Simulation summary

We ran DFT-r2SCAN on a (101̄1)-cut slab of Fe₃Ga₂ (approximately 8 Å thick) and found that its total magnetic moment per atom is 1.44 μB/atom.
When Rh₂P₂SeS (space group P2₁, #4) is calculated with DFT-r2SCAN (remark: doubtful), the harmonic average of the effective mass of holes over crystal directions is 0.410 m₀.